Computed values

With SevenNet-l3i5 (machine-learned potential), we obtain for Na4LiF5 (R-3m) an elastic stiffness c44 of 29.98 GPa, a Poisson's ratio (Hill) of 0.268, a longitudinal sound speed in the polycrystalline material of 5.517 km s⁻¹, a polycrystalline transverse sound velocity of 3.107 km s⁻¹ and a Debye temperature from elastic constants of 448.9 K. Calculations on ordered PbS0.75Se0.25 (R-3m, no. 166) (-2.4% uniaxial strain along [0001]) with PBEsol yield a strain energy of 2.381 meV per atom and a uniaxial normal stress (compression negative) of -1.139 GPa.